Calculated properties

With transition-state theory on r²SCAN+rVV10, we obtain for MoCl5 adsorbed on a full inhibitor layer of phenol (bound by phenol + OH* → C6H5O* + H2O; 4.1 per nm²) on amorphous SiO2 with 4.1 OH per nm² (1.45 nm² cell) (remark: not checked against measurements; one patch of a glass that a learned potential made; the slab has a lower form; with estimated vibrations) an activation energy for molecular desorption from the Arrhenius equation at 400 °C of 0.55 eV, a log10 of the pre-exponential factor for molecular desorption in s⁻¹ at 400 °C of 16.5, a lg(k_des/s⁻¹), molecular desorption, T = 250 °C of 11.2, a lg(k_des/s⁻¹), molecular desorption, T = 400 °C of 12.4 and a lg(k_des/s⁻¹), molecular desorption, T = 550 °C of 13.2.

Calculations on bis(cyclopentadienyl)dihydridomolybdenum adsorbed on non-crystalline HfO2 with 6.7 surface OH groups per square nanometer (A = 1.19 nm² per cell) with transition-state theory on r²SCAN+rVV10 (remark: not checked against measurements; one patch of a glass that a learned potential made) yield an activation energy for molecular desorption from the Arrhenius equation at 250 °C of 1.24 eV, a log10 of the pre-exponential factor for molecular desorption in s⁻¹ at 250 °C of 17.5, a lg(k_des/s⁻¹), molecular desorption, T = 150 °C of 2.7, a lg(k_des/s⁻¹), molecular desorption, T = 250 °C of 5.5, a lg(k_des/s⁻¹), molecular desorption, T = 350 °C of 7.4 and a lg(k_des/s⁻¹), molecular desorption, T = 450 °C of 8.8.

Calculations on bis(ethylcyclopentadienyl)ruthenium adsorbed on a full inhibitor layer of acetone (bound by acetone → C3H5O* + ½ H2; 3.4 per nm²), less one molecule per cell, on clean (100) surface of TiN (A = 1.78 nm² per cell) with transition-state theory on optB88-vdW//r²SCAN+rVV10 (remark: not checked against measurements; with estimated vibrations) yield an activation energy for molecular desorption from the Arrhenius equation at 250 °C of 1.20 eV, a lg(k_des/s⁻¹), molecular desorption, T = 150 °C of 3.9, a lg(k_des/s⁻¹), molecular desorption, T = 250 °C of 6.6 and a lg(k_des/s⁻¹), molecular desorption, T = 350 °C of 8.5.

With transition-state theory on r²SCAN+rVV10, we obtain for (cyclopentadienyl)tris(dimethylamido)hafnium adsorbed on a full inhibitor layer of (dimethylamino)dimethyl(octyl)silane (bound by SiMe2(nOct)(NMe2) → SiC12H28N* + ½ H2; 1.3 per nm²) on bare Cu(111) surface (A = 1.48 nm² per cell) (remark: not checked against measurements; with estimated vibrations) an activation energy for molecular desorption from the Arrhenius equation at 250 °C of 0.65 eV, a log10 of the pre-exponential factor for molecular desorption in s⁻¹ at 250 °C of 19.1, a lg(k_des/s⁻¹), molecular desorption, T = 150 °C of 11.3 and a lg(k_des/s⁻¹), molecular desorption, T = 250 °C of 12.8.